Compound	Case	Method	Remark	Hf 4f7/2 BE (vs. E_vac of the adsorbate-free surface, one-point calibration to experiment) [eV]
a-HfO2 with F coverage of 6.7 nm⁻²	surface Hf atom (bonded to 5 F and O, and to O of the adsorbate; 1.8 Å below the adsorbate-free surface's top heavy atom) beside intact adsorbed H2O2, 0.84 nm⁻² coverage	r2SCAN ΔSCF on r2SCAN+rVV10 geometries	its lab check passed, but had no case like this; one small patch, and a learned potential made the glass; the surface is metastable, as it has a lower form; its calibration, in a metal, may not carry over; a bond of the surface opens; less sure for a transition metal in a compound	23.33